Calculated properties

Within r²SCAN+rVV10, Ge2SSe3 in Cm, no. 8 is found to have a calculated band gap of 1.41 eV.
Within r2SCAN, PbZnSSe in P2/m, no. 10 is found to have a calculated band gap of 0.00 eV.
BaPbGe2O6 in Fm-3m was studied in HSE06, where its calculated band gap equals 0.88 eV.
Within DD-r²SCANH, Ac2HfN2S2 in I4/mmm, no. 139 is found to have a calculated band gap of 2.10 eV.